| formula | space group | functional | net spin moment [μB/atom] |
|---|---|---|---|
| MnCoIr2 | P4/mmm | r²SCAN | 0.11 |